Calculated properties

scalar-relativistic r2SCAN gives an isolated O⁰–Ne⁰ atom pair (μ < 0 if Ne is δ−, lowest-energy electronic solution found) an electric dipole moment at an internuclear distance of 0.7 Å of 4.54 D, an electric dipole moment at an internuclear distance of 0.8 Å of 4.11 D, an electric dipole moment at an internuclear distance of 0.9 Å of 3.84 D, an electric dipole moment at an internuclear distance of 1 Å of 3.57 D, an electric dipole moment at an internuclear distance of 1.1 Å of 3.25 D and an electric dipole moment at an internuclear distance of 1.2 Å of 2.88 D.

PBE0-D3(BJ) predicts that gaseous [V(SMe)4]2 (remark: a ground state's spin is unsure) has a permanent electric dipole moment of 2.31 D, a HOMO eigenvalue of -5.98 eV, a calculated HOMO–LUMO gap of 2.89 eV, a zero-point vibrational correction of 831.1 kJ mol⁻¹, a S° at T = 298 K of 860 J/(mol K) and a strongest IR band position (harmonic) of 408 1/cm.

scalar-relativistic r2SCAN gives an isolated pair of neutral P and Sr atoms (lowest electronic state found, positive if the Sr end is positive) an electric dipole moment at an internuclear distance of 1.8 Å of 4.07 D, an electric dipole moment at an internuclear distance of 2 Å of 6.78 D, an electric dipole moment at an internuclear distance of 2.2 Å of 8.73 D and an electric dipole moment at an internuclear distance of 2.4 Å of 7.38 D.

scalar-relativistic r2SCAN gives an isolated N⁰–V⁰ atom pair (μ < 0 if V is δ−, lowest-energy electronic solution found) an electric dipole moment at an internuclear distance of 0.8 Å of -3.11 D, an electric dipole moment at an internuclear distance of 0.9 Å of -2.53 D, an electric dipole moment at an internuclear distance of 1 Å of -1.64 D, an electric dipole moment at an internuclear distance of 1.1 Å of -0.57 D, an electric dipole moment at an internuclear distance of 1.2 Å of 0.51 D and an electric dipole moment at an internuclear distance of 1.3 Å of 1.48 D.

scalar-relativistic r2SCAN gives an isolated Te⁰–Hg⁰ atom pair (μ < 0 if Hg is δ−, lowest-energy electronic solution found) an electric dipole moment at an internuclear distance of 0.4 Å of -3.14 D, an electric dipole moment at an internuclear distance of 0.45 Å of -3.57 D, an electric dipole moment at an internuclear distance of 0.5 Å of -0.53 D, an electric dipole moment at an internuclear distance of 0.6 Å of -1.47 D, an electric dipole moment at an internuclear distance of 0.7 Å of -1.41 D and an electric dipole moment at an internuclear distance of 0.8 Å of 0.67 D.

ωB97M-V without VV10//ωB97X-D3(BJ) predicts that gaseous ScH3 (name: scandium trihydride) has a net dipole moment of 0.03 D.

PBE0-D3(BJ) gives gaseous Pt(iPr-fmd)2 (iPr-fmd: N,N'-diisopropylformamidinato) a permanent electric dipole moment of 0.35 D, a HOMO eigenvalue of -4.92 eV, a calculated HOMO–LUMO gap of 4.73 eV, a zero-point vibrational correction of 1140.4 kJ mol⁻¹, a S° at T = 298 K of 685 J/(mol K) and a strongest IR band position (harmonic) of 1649 1/cm.

ωB97M-V without VV10//ωB97X-D3(BJ) gives gaseous InBr (name: indium monobromide) a net dipole moment of 3.42 D.

scalar-relativistic r2SCAN gives an isolated Na⁰–Zn⁰ atom pair (μ < 0 if Zn is δ−, lowest-energy electronic solution found) an electric dipole moment at an internuclear distance of 2.8 Å of -1.07 D.

scalar-relativistic r2SCAN gives an isolated pair of neutral H and Ne atoms (lowest electronic state found, positive if the Ne end is positive) an electric dipole moment at an internuclear distance of 0.6 Å of 2.32 D, an electric dipole moment at an internuclear distance of 0.7 Å of 2.52 D, an electric dipole moment at an internuclear distance of 0.8 Å of 2.63 D, an electric dipole moment at an internuclear distance of 0.9 Å of 2.51 D, an electric dipole moment at an internuclear distance of 1 Å of 2.19 D and an electric dipole moment at an internuclear distance of 1.1 Å of 1.81 D.

ωB97M-V without VV10//ωB97X-D3(BJ) gives gaseous PH (name: phosphorus monohydride) a net dipole moment of 0.37 D.

ωB97M-V without VV10//ωB97X-D3(BJ) gives gaseous SiH3Br (name: bromosilane) a net dipole moment of 1.29 D and a static isotropic electronic polarizability α_iso of 7.42 Å^3.

ωB97M-V without VV10//ωB97X-D3(BJ) predicts that gaseous GaMe(Me-amd) (name: (N,N'-dimethylacetamidinato)(methyl)gallium) has a net dipole moment of 3.13 D.

scalar-relativistic r2SCAN gives an isolated pair of neutral F and In atoms (lowest electronic state found, positive if the In end is positive) an electric dipole moment at an internuclear distance of 0.2 Å of -2.24 D, an electric dipole moment at an internuclear distance of 0.25 Å of -2.79 D, an electric dipole moment at an internuclear distance of 0.3 Å of -3.05 D, an electric dipole moment at an internuclear distance of 0.35 Å of -3.50 D, an electric dipole moment at an internuclear distance of 0.4 Å of -3.41 D and an electric dipole moment at an internuclear distance of 0.45 Å of -1.93 D.

ωB97M-V without VV10//ωB97X-D3(BJ) predicts that gaseous HfEt(NMe2)3 (name: tris(dimethylamido)(ethyl)hafnium) has a net dipole moment of 1.36 D.

ωB97M-V without VV10//ωB97X-D3(BJ) predicts that gaseous LaFCl2 (name: dichlorofluorolanthanum) has a net dipole moment of 2.43 D.